DFT results

Within r²SCAN, GaAl4Sb5O20 (Cmmm) is found to have an E$_f$ of -2.20 eV per atom. F1 O2 W1 (P4/mmm) (spin-unpolarized) was studied in r2SCAN+rVV10, where its mass density equals 6.82 g/cc, its atomization energy per atom equals 6.09 eV per atom and its DOS at E$_F$ equals 0.33 per eV per atom. Within r²SCAN, SmNbO$_4$ (samarium niobate) (P2$_1$/c) is found to have a r2SCAN full-QHA average linear CTE at 300 K of 8.7 ppm/K and a proportion of the positive part of the thermal expansion coefficient α at 300 K cancelled by phonons with Grüneisen parameter γ < 0, from the r2SCAN functional of 0.0 %. Within r²SCAN, ZrNI (R-3m) is found to have an ε$_∞$ of 6.73. Within HSE06, on the structure from r2SCAN+rVV10, rhombohedral germanium telluride is found to have an ion-clamped dielectric constant from the HSE06 hybrid functional of 31.87. Measurements on it find an electronic permittivity of 36 (295 K). Cd1 S1 Se2 Si1 (C222$_1$) was studied in DD-r2SCANH with spin-orbit coupling, where its E$_g$^dir − E$_g$ (DD-r2SCANH) equals 0.02 eV. Sc3Ir3SnP2 (P-6) was studied in r²SCAN, where its net spin moment equals 0.00 Bohr magnetons per atom. Within an optimally tuned hybrid (PBE-based), InBr (indium(I) bromide) (Cmcm) is found to have a tuned short-range exact-exchange admixture of 39.6 % and a Wannier spread Ω of the orbital used for tuning of 2.73 Å². Within r2SCAN+U, CuNi3O4 (I4/mmm) is found to have an E$_f$ of -1.07 eV per atom. CaPd2Sn2 (P-4m2) was studied in GGA-PBEsol, where its cell volume per atom equals 25.4 Å³ per atom. 2H-tantalum disulfide was studied in r2SCAN+rVV10, where its minimum principal-axis plasma energy ħω_p,min equals 1.18 eV, its solar absorptance of a flat surface equals 71 %, its −Re(ε)/Im(ε) at a wavelength of 633 nm equals 0.00 and its spectral reflectance at 633 nm equals 25 %. Within GGA-PBEsol, trigonal barium disilicide is found to have a direction-averaged CLTE (PBEsol, full QHA, T = 300 K) of 11.3 ppm/K and a fraction of the positive thermal expansion canceled by negative-Grüneisen modes at 300 K (PBEsol) of 1 %. In experiments on BaSi2 (Pnma), the linear thermal expansion coefficient is 8.2 10⁻⁶/K (293 to 923 K).